r²SCAN+rVV10 with HSE06 band edges predicts that Fm-3m BaF2(110) on P2/c ScNbO4(110) has a band offset VBM(BaF2) − VBM(ScNbO4) of -2.04 eV and a band offset CBM(BaF2) − CBM(ScNbO4) of 1.66 eV. r²SCAN with HSE06 band edges predicts that Zr5Si3 on CdS(0001) (remark: this method failed a lab check: a barrier's change between two contacts on one III–V crystal; this method failed a lab check: a barrier's change between two nitrides or other such compounds on Si or Ge) has an n-type Schottky barrier height of -0.592 eV and a p-type Schottky barrier height of 2.76 eV. r²SCAN+rVV10 gives Fm-3m CaF2(111) on Fd-3m Si(111) a shortest distance across the interface of 3.35 Å. r²SCAN+rVV10 gives rhombohedral NaBiO3(0001) on top of hexagonal MoSe2(0001) a work per unit area to separate the interface into two free surfaces of 0.345 J m⁻², a shortest distance across the interface of 3.10 Å and an interface dipole Δ of -0.395 eV. r2SCAN gives tetragonal Ni4Co2Fe3Mn3 (P4/mmm) a mass per unit volume of 7.93 g cm⁻³, an E_compound − E_competing phases of 33 meV per atom, an E_coh per atom of 4.52 eV atom⁻¹ and a Fermi-level density of states of 0.51 per eV per atom. r²SCAN+rVV10 predicts that I4/mcm Ta2B(101) on R-3m B(10-11) has a shortest distance across the interface of 1.74 Å and an interface dipole Δ of -0.911 eV. r²SCAN+rVV10 gives hexagonal Ni3N(11-21) on top of orthorhombic BaBr2(001) (remark: this method failed a lab check: work of separation) a work per unit area to separate the interface into two free surfaces of 0.755 J m⁻². In experiments on Pt on ZnO, the Schottky barrier for electrons is 0.75 eV (300 K, vacuum cleaved, photoresponse). r²SCAN+rVV10 with HSE06 band edges predicts that Fm-3m Pt(100) on P63mc ZnO(10-10) (remark: this method failed a lab check: a barrier's change between two metals on one substrate) has an n-type Schottky barrier height of 0.640 eV and a p-type Schottky barrier height of 1.88 eV.